First-principles data

- Mg at the Σ11 (113)[11̄0] symmetric tilt grain boundary in fcc Rh, on Rh sites, solute coverage 1.19 atoms/nm²: r2SCAN + Landauer transport (remark: this method missed its lab check on pure metals' clean boundaries; may not be converged) specific resistance added to the clean boundary's 0.066 fΩ m², specific resistance 0.261 fΩ m², mean electron reflection probability 38.1 %, Landauer conductance per area 1.462 ×10¹⁵ S/m²
- Ni substituting for Al at the Σ5 (310)[001] symmetric tilt grain boundary in θ-CuAl2, segregant areal density 2.2 nm^-2: LAK + Landauer transport (remark: the same calculation in r2SCAN missed its lab check on pure metals' clean boundaries; may include another fault beside the boundary; may not be converged) specific resistance added to the clean boundary's 0.097 fΩ m², specific resistance 0.621 fΩ m², mean electron reflection probability 36.1 %, Landauer conductance per area 0.5810 ×10¹⁵ S/m²
- Σ3 (111) symmetric tilt grain boundary about the [11̄0] axis in CsCl-type RuAl, with Zn substituting for Ru, segregant areal density 6.49 nm^-2: PBEsol + Landauer transport (remark: the same calculation in r2SCAN missed its lab check on pure metals' clean boundaries; may not be converged) specific resistance added to the clean boundary's 0.52 fΩ m², specific resistance 2.02 fΩ m², mean electron reflection probability 73.7 %, Landauer conductance per area 0.3646 ×10¹⁵ S/m²
- Sn at the Σ5 (310)[001] symmetric tilt grain boundary in bcc W, substituting for W, 3.15 solute atoms per nm²: PBEsol + Landauer transport (remark: the same calculation in r2SCAN missed its lab check on pure metals' clean boundaries; may not be converged) specific resistance added to the clean boundary's 0.59 fΩ m², specific resistance 1.61 fΩ m², mean electron reflection probability 60.6 %, Landauer conductance per area 0.3754 ×10¹⁵ S/m²
- substitutional Mo on Si sites at the (113) twin boundary in C54 TiSi₂, 1.4 nm⁻² solute, setting a < b < c: r2SCAN + Landauer transport (remark: this method missed its lab check on pure metals' clean boundaries; may not be converged) specific resistance added to the clean boundary's 0.080 fΩ m², specific resistance 1.75 fΩ m², mean electron reflection probability 51.2 %, Landauer conductance per area 0.2930 ×10¹⁵ S/m²
- hcp Ru (112̄4)[11̄00] symmetrical tilt grain boundary containing Cl, on Ru sites, solute coverage 3.1 atoms/nm²: r2SCAN + Landauer transport (remark: this method missed its lab check on pure metals' clean boundaries; may not be converged) specific resistance added to the clean boundary's 0.136 fΩ m², specific resistance 0.879 fΩ m², mean electron reflection probability 60.7 %, Landauer conductance per area 0.6914 ×10¹⁵ S/m²
- substitutional Ru on the Si sublattice at the Σ5 (310)[001] symmetric tilt boundary in fluorite CoSi₂, segregant areal density 1.12 nm^-2: r2SCAN + Landauer transport (remark: this method missed its lab check on pure metals' clean boundaries; a lower structure may exist; may not be converged) specific resistance added to the clean boundary's 0.39 fΩ m², specific resistance 2.75 fΩ m², mean electron reflection probability 68.6 %, Landauer conductance per area 0.2498 ×10¹⁵ S/m²
- Mg at the grain boundary of a Σ13 (510)[001] symmetric tilt bicrystal of bcc Mo, on Mo sites, solute coverage 3.95 atoms/nm²: LAK + Landauer transport (remark: the same calculation in r2SCAN missed its lab check on pure metals' clean boundaries; may not be converged) specific resistance added to the clean boundary's 0.429 fΩ m², specific resistance 1.05 fΩ m², mean electron reflection probability 55.7 %, Landauer conductance per area 0.5289 ×10¹⁵ S/m²
- fcc Ir Σ9 (221)[11̄0] symmetrical tilt grain boundary containing Ti, on Ir sites, solute coverage 4.51 atoms/nm²: PBEsol with spin–orbit coupling + Landauer transport (remark: the same calculation in r2SCAN missed its lab check on pure metals' clean boundaries; may not be converged) specific resistance added to the clean boundary's 0.282 fΩ m², specific resistance 0.954 fΩ m², mean electron reflection probability 64.1 %, Landauer conductance per area 0.6721 ×10¹⁵ S/m²
- Ru substituting for Sc at the Σ11 (113)[1-10] symmetric tilt grain boundary in L12 Al3Sc, 1.81 solute atoms per nm²: r2SCAN + Landauer transport (remark: this method missed its lab check on pure metals' clean boundaries; may not be converged) specific resistance added to the clean boundary's 0.27 fΩ m², specific resistance 2.01 fΩ m², mean electron reflection probability 53.5 %, Landauer conductance per area 0.2661 ×10¹⁵ S/m²